Computed values

BiSb2Te3 (No. 164) was studied in LDA, where its V/N equals 31.2 Å³ per atom. Within r2SCAN+rVV10, Ga8In7VSb16 (No. 121) is found to have a V/N of 31.1 Å³ per atom. CdHg2Te2S (No. 9) was studied in r2SCAN+rVV10, where its V/N equals 31.2 Å³ per atom. ZrPbO4 (No. 65) was studied in r2SCAN+rVV10, where its V/N equals 13.4 Å³ per atom. Mn8NbHf3 (No. 156) (spin polarisation off) was studied in r2SCAN, where its V/N equals 13.5 Å³ per atom. Within r2SCAN+rVV10, In2RhNd (No. 63) is found to have a V/N of 22.2 Å³ per atom. Y20CoSi11 (Amm2) was studied in r2SCAN, where its V/N equals 24.7 Å³ per atom. CuHf6N4 (R-3m) was studied in r2SCAN, where its V/N equals 13.8 Å³ per atom.